[r²SCAN] ZnGa5ZrN7 (P21), (201) surface: surface energy = 1.69 J/m²
[r2SCAN (on a learned potential's structures, which DFT didn't relax again where its forces were small, with any size correction from that potential's own relaxations)] InAlO3 (#12), ion: H, by: interstitial, directions: 1: migration barrier for interstitial H along the easiest path = 0.25 eV
[r²SCAN] Y7Cr8O24 (#6) (remark: the magnetic order is undecided): largest atomic moment = 2.11 μB, magnetisation = 0.00 T, lead of parallel spins over the best other order = -12 meV per magnetic atom
[r²SCAN] CdGa3As3Te (#186): net magnetic moment = 0.00 μB per atom
[r²SCAN] (110) G-phase Ti6Co7Al16 surface: surface energy = 2.03 J/m²
[r²SCAN] Sc2Fe3Co (#166): volume = 14.5 Å³ per atom
[HSE] SiB2O5 (#19): calculated band gap = 8.85 eV
[DFT-LDA] Ta3Ir4Ga (#12): bulk modulus = 298 GPa
[r2SCAN+rVV10] CsScSe2 (#194): formation energy = -1.86 eV per atom
[r²SCAN] CsTb7Ni4Cu12Si14As2 (#123): shear modulus = 57 GPa, Young's modulus = 144 GPa
[r²SCAN] MnRu2Ga3 (#5): density = 9.20 g/cm³, energy above competing phases = 67 meV/atom, cohesive energy = 4.38 eV/atom, states at Fermi level = 0.37 per eV per atom
[r²SCAN] Co4AgSb12 (#204): formation energy = -0.06 eV per atom